Calculated properties

According to r2SCAN+rVV10, H-terminated Si(110) (one H per top Si atom) with 1.6 HF per nm² adsorbed (1.25 nm² surface cell) (remark: a rebuilt layer, which a real surface needn't reach; from a provisional projection) has a mean F-Si ICOHP for added fluorine bonded to 1 Si of -8.37 eV and a mean ICOBI per F–Si bond, added F with 1 Si neighbors of 0.67.